{"formula": "baddeleyite-type hafnium(IV) oxide", "case": "iron interstitial, charge +1, spin 3/2, about Ci symmetry, nucleus: Hf with 7 O at 2.03 to 2.26 Å, 4.68 Å from the atom with the most spin, mean of 2 alike", "xc": "DD-PBE0 on HSE06 geometries", "remark": "hardly checked against measurements for such a metal; the isotropic part lacks core polarization", "¹⁷⁷Hf isotropic hyperfine parameter a_iso [MHz]": 0.78, "¹⁷⁷Hf anisotropic hyperfine parameter b (A∥ = a + 2b) [MHz]": 0.13}